| Formula | Symmetry | Case | Method | Remark | Result |
|---|---|---|---|---|---|
| ZrMoS4 | P-6m2 | -2.4% biaxial strain in the (0001) plane | PBE+D3(BJ) | - | perpendicular strain ε_⊥ along the (0001) normal 0.757 % |
| WVSeTe3 | P3m1 | biaxially strained by +2.4% in the (0001) plane | LDA | - | net magnetic moment μ 0.13 μB/atom |
| ordered Hf0.75Zr0.25O2 | P-4m2 | biaxially strained by +0.75% in the (100) plane | PBEsol | - | computed band gap 4.32 eV |
| Ga2AlAs3 | Cm | - | PET-OMAD-S (machine-learned potential) | - | average volume per atom 22.8 A^3/atom |
| Sc2GaN3 | C2/m | - | PBEsol | - | hole effective mass (harmonic mean over directions) 0.411 m_e |
| BC8 Si | - | biaxially strained by +1.5% in the (001) plane | LDA | - | lowest zone-centre optic mode frequency (negative when imaginary) 161.2 1/cm |
| BaCd4La | F-43m | under uniaxial strain of -0.75% in the [001] direction | PET-OMAD-S (machine-learned potential) | - | strain-induced change in total energy 0.242 meV/atom; applied uniaxial stress (σ > 0 for tension) -0.386 GPa |
| GeSSe | Cc | - | HSE03 | - | computed band gap 2.31 eV |
| AlB5N6 | P-62m | at 1.5 GPa | HSE06@PBE | - | computed band gap 5.24 eV |
| LaNi3B4O12 | R32 | - | LDA | doubtful: it includes the strain energy of another functional's geometry | ΔE_f -2.10 eV per atom |
| FeCo2NiB4 | Pm | +2% axial strain along [010] at fixed cross-section | PET-OMat-S (machine-learned potential) | - | strain-induced change in total energy 3.963 meV/atom; applied uniaxial stress (σ > 0 for tension) 7.979 GPa |
| AuGe2 | Fm-3m | - | PBEsol | - | average DOS within approximately ±0.2 eV of the Fermi level 0.524 states/eV per atom; average Fermi velocity 8.689 10⁵ m/s; direction-averaged ω_p 7.727 eV; direction-averaged resistivity scaling figure of merit (ρ_0λ) 8.009 10⁻¹⁶ Ω m² |